Simulation summary

Q: What does r²SCAN+rVV10 give for the reaction SiMe2(NMe2)2 → C6H17N2Si* + H* (by C-H scission; SiMe2(NMe2)2 = bis(dimethylamino)dimethylsilane) on clean Pt(111) surface (1.07 nm² cell) (remark: not checked against measurements; its electronic state is in doubt)?
A: The reaction energy to the adsorbed products, relative to the separated reactants is -2.44 eV.

Task: estimate the optB88-vdW//rev-vdW-DF2 result for the reaction Ru(Me-amd)(CO)2* → Ru(Me-amd)(CO)* + CO* on Ru(10-11) (Me-amd: N,N'-dimethylacetamidinate) (remark: this method puts whole depositions too far uphill; close to its periodic image, so may depend on the cell's size).
Answer: ΔE_rxn (species adsorbed separately) -0.16 eV

Task: estimate the RPBE//rev-vdW-DF2 result for CHCCHCHC* → CHCCH* + CHC* on the N-terminated ε-TaN(10-11) surface (remark: not checked against measurements).
Answer: ΔE_rxn (species adsorbed separately) -0.15 eV

Task: estimate the optB88-vdW//rev-vdW-DF2 result for the Rh(C2H5)(PF3)2* + H* → Rh(PF3)2* + C2H6* step on the (110) surface of RhAl with mixed Al/Rh termination (remark: this method puts whole depositions too far uphill).
Answer: ΔE_rxn (species adsorbed separately) -0.81 eV

Q: What does rev-vdW-DF2 give for loss of one N atom from adsorbed HCN to the surface, forming CH* and N*, on Si-terminated Mo5Si3(110) (remark: not checked against measurements)?
A: The ΔE_rxn (species adsorbed separately) is -0.75 eV.

Q: What does RPBE//r²SCAN+rVV10 give for the reaction HBpin → C6H12BO2* + H* (by C-H scission, on the surface's metal atoms; HBpin = pinacolborane) on clean (100)-oriented TiN surface (1.16 nm² cell) (remark: not checked against measurements)?
A: The reaction energy to the adsorbed products relative to the separated reactants (annealed surface) is 1.90 eV.

Task: estimate the rev-vdW-DF2 result for the reaction SiH3SiH2SiH2* → SiH3SiH2* + SiH2* on Si-terminated CoSi2(111) (remark: not checked against measurements; a pose with a barely broken bond is lower; a bond is so stretched that an adsorbate may be little more than its pieces).
Answer: ΔE_rxn (species adsorbed separately) -1.06 eV

Task: estimate the rev-vdW-DF2//r²SCAN+rVV10 result for the reaction OH* + aniline → NHPh* + H2O (surface group's replacement) on hydroxylated bixbyite In2O3(111) (3.4 bridging OH nm⁻²) (1.78 nm² cell) (remark: not checked against measurements; the product isn't quite the equation's).
Answer: E_rxn (separated products vs. separated reactants) 0.42 eV, reaction energy from separated reactants to adsorbed products, before desorption -0.67 eV and ΔE_des of the gaseous product 1.10 eV

Task: estimate the optB88-vdW//rev-vdW-DF2 result for Ta(CH3)2(ads) → Ta(CH3)(ads) + CH3(ads) on TaSi2(10-12) with Si termination (remark: this method puts whole depositions too far uphill).
Answer: ΔE_rxn (species adsorbed separately) -0.48 eV

Q: What does optB88-vdW//rev-vdW-DF2 give for the reaction Ni(Me-amd)2* + H* → Ni(Me-amd)* + HMe-amd* on Ni/Si-terminated NiSi(111) (HMe-amd: N,N'-dimethylacetamidine, Me-amd: N,N'-dimethylacetamidinate) (remark: this method puts whole depositions too far uphill)?
A: The ΔE_rxn (species adsorbed separately) is -0.79 eV.

Q: What does rev-vdW-DF2 give for the reaction CH2C(O)CHCO* + O* → CHC(O)CHCO* + OH* on Co(0001) (remark: not checked against measurements)?
A: The ΔE_rxn (species adsorbed separately) is 0.62 eV.

Task: estimate the RPBE//rev-vdW-DF2 result for the reaction N2H4* → 2 NH2* on Mo(110) precovered with 1.7 (Cp) per nm² (1.75 nm² cell) (remark: not checked against measurements).
Answer: ΔE_rxn (species adsorbed separately) -2.66 eV